First-principles data

| formula | symmetry | system | theory | ε_zz (z normal to the (0001) plane) [%] |
|---|---|---|---|---|
| SnHf2S4Se2 | P3m1, No. 156 | ε_biax = -0.75% in the (0001) plane | r²SCAN+D3(BJ) | 0.369 |
| CrVTi3N5 | R3m, No. 160 | ε_biax = +2% in the (0001) plane | GGA-PBEsol | -1.604 |